Simulation summary

Task: estimate the HSE06 result for Ba<sub>2</sub>HgAs<sub>2</sub> (Cmc2<sub>1</sub>) ((001) biaxial strain, ε = -0.8%).
Answer: theoretical band gap 0.64 eV

Q: What does TPSS give for BaZnGa<sub>2</sub>In (I-4m2) (at the lattice parameters of BaZnGa<sub>2</sub>Al)?
A: The theoretical band gap is 0.00 eV.

Task: estimate the HSE06 result for Nb<sub>2</sub>WMo (P4/mmm).
Answer: theoretical band gap 0.00 eV

Q: What does DD-r2SCANH give for Te<sub>7</sub>O<sub>6</sub>F<sub>30</sub> (R-3)?
A: The theoretical direct band gap is 7.642 eV.

Q: What does HSE06+D3(BJ) give for Nb<sub>3</sub>S<sub>2</sub>Te<sub>4</sub> (P3m1) (at a pressure of 4.5 GPa)?
A: The mean density of states in a window of roughly ±0.2 eV centred on E<sub>F</sub> is 0.716 states/eV per atom.

Task: estimate the r2SCAN result for CuAg<sub>3</sub>Zn<sub>2</sub>Si<sub>2</sub>S<sub>8</sub> (P1) (-1% axial strain in the [010] direction).
Answer: V/N 19.9 A^3/atom

Task: estimate the HISS result for Dy<sub>3</sub>Zn<sub>3</sub>Si<sub>2</sub>Ge (P-62m).
Answer: theoretical band gap 0.00 eV

Q: What does HSE06 give for AgInGa5 (P4/mmm) (+2.4% biaxial strain in the (110) plane, other dimensions held)?
A: The mean density of states in a window of roughly ±0.2 eV centred on E<sub>F</sub> is 0.254 states/eV per atom and the average in-plane normal stress (+ tensile, − compressive) is 2.022 GPa.

Task: estimate the r2SCAN result for AlB2-type CrB<sub>2</sub> (remark: doubtful).
Answer: minimum optical phonon frequency ω<sub>min</sub> at the Γ point (imaginary modes negative) 423.3 cm⁻¹

Q: What does MS-PBEl give for TiMoTaC<sub>3</sub> (C2/c) (remark: doubtful: it includes the strain energy of another functional's geometry)?
A: The configurational energy (Imm2 ordering taken as zero) is -0.463 meV per atom.

Q: What does LDA give for BaPdS2 (Cmcm)?
A: The theoretical direct band gap is 0.360 eV.

Task: estimate the PET-OMat-S (machine-learned potential) result for VNi<sub>5</sub>As (P4/mmm).
Answer: formation energy -0.20 eV atom⁻¹